[optB86b-vdW] ZrSe2-supported SnSSe layer (Se-Sn-S bottom to top) under the AbC AcB → AbC BaC sliding transition, sites lettered from the bottom, anions in capitals, strained to a common lattice (remark: not checked against measurements; sensitive to the choice of valence shells): interlayer binding energy (in AbC AcB stacking) = 21.98 meV/Å², sliding barrier (out of AbC AcB stacking) = 25.28 meV per unit cell, sliding barrier per area (out of AbC AcB stacking) = 2.068 meV/Å², sliding barrier (out of AbC BaC stacking) = 6.38 meV per unit cell, peak interlayer shear stress (out of AbC AcB stacking) = 416 MPa
[transition-state theory on r²SCAN+rVV10] hydroxylated α-Al2O3(0001) surface bearing 15.3 bridging OH per nm², reaction O-H* + Ta(NtBu)(NMe2)3 → O-Ta(NtBu)(NMe2)2* + HNMe2 (first ligand exchange), 1.37 nm² cell (remark: this method missed its lab check on barriers; a lower path may exist): log10 of the rate constant of crossing the barrier in s⁻¹ (from the adsorbed state, 100 °C) = 2.6, log10 of the rate constant of crossing the barrier in s⁻¹ (from the adsorbed state, 200 °C) = 4.6, log10 of the rate constant of crossing the barrier in s⁻¹ (from the adsorbed state, 300 °C) = 5.9, log10 of the rate constant of crossing the barrier in s⁻¹ (from the adsorbed state, 400 °C) = 6.8
[r2SCAN] a-In–Ga–Zn–O with cation ratio In:Ga:Zn = 1:2:1, In atom (bonded to 5 O; 3.56 Å from the defect) at interstitial H (charge -1; as H on metal; nearest metals Zn at 1.6 Å, Ga at 1.9 Å, Ga at 3.0 Å, Ga at 3.1 Å and Ga at 3.2 Å) (remark: not checked against measurements; a learned potential made the glass; usually not the lowest form at this charge; without the cell's charged background, about 0.2 eV higher per unit of positive charge; with the core hole its sign may differ): initial-state In 1s binding-energy shift (relative to its element's mean in the defect-free film) = 0.06 eV, initial-state In 1s binding-energy shift (relative to the same atom without the defect) = -0.16 eV
[rev-vdW-DF2] isolated Bi adatom on single-layer MoTe2, unreacted with the surface (remark: the same calculation in r2SCAN+rVV10 missed its lab check): binding energy against the free atom (positive if bound) = 0.46 eV